First-principles data

Within HSE06 hybrid DFT, an interface-adjacent H interstitial in the HfO2/GaAs(110) heterostructure (0.0 Å into the GaAs from interface 2, the lower (110) face of GaAs against HfO2, bonded to 1 H at charge +1, bonded to 1 Hf at charge -1) (remark: one site in one model; the defect moves or rebonds away from this site; this method missed its lab check) is found to have a transition level above valence band of GaAs (+1/-1) of 0.90 eV, a transition level below conduction band of GaAs (+1/-1) of 0.35 eV, a transition level above valence band of amorphous HfO2 (+1/-1) of 4.00 eV and a transition level below conduction band of amorphous HfO2 (+1/-1) of 1.56 eV. Within HSE06 hybrid DFT, an As vacancy near the heterointerface of Al0.25Ga0.75As grown pseudomorphically on GaAs(001) (7.8 Å deep in Al0.25Ga0.75As from interface 2, site coordinated by 1 Al and 3 Ga) (remark: one site in one model; a metastable level; not converged with the cell's size; this method missed its lab check) is found to have a transition level above valence band of GaAs (-1/-2) of 1.15 eV, a transition level below conduction band of GaAs (-1/-2) of 0.10 eV, a transition level above valence band of Al0.25Ga0.75As (-1/-2) of 1.29 eV, a transition level below conduction band of Al0.25Ga0.75As (-1/-2) of 0.28 eV, a transition level above valence band of GaAs (-2/-3) of 1.08 eV and a transition level below conduction band of GaAs (-2/-3) of 0.17 eV.